Simulation summary

Crystal & System & Functional & Remark & Atoms-in-molecules (AIM) charge on Ir in the ground state [e] & Final-state Bader charge of Ir, including the core-hole charge [e] \\
\hline
bare Ir(111) & surface Ir atom (bonded to H and 9 Ir; level with the adsorbate-free surface's top heavy atom; one of 4 alike) beside reacted GeH4 (split into GeH (on Ir) and 3 × H (on Ir)), coverage 0.98 per nm² & r2SCAN on r2SCAN+rVV10 geometries & other products may be lower & -0.03 & -0.18 \\